the reaction Ru(CO)4* → Ru(CO)3* + CO* on Al-terminated RuAl(100) precovered with 5.6 CH3 per nm², 1.07 nm² cell by rev-vdW-DF2 (remark: the layer rearranges into a higher form than its reference, and a lower one may exist) -> Ru-C bond length in the transition state (breaking bond) 2.78 Å, imaginary frequency of the transition state (magnitude, rigid slab) 70 cm-1, transition-state net Bader charge of the adsorbate -2.30 e, zero-point energy correction to the forward activation energy -0.02 eV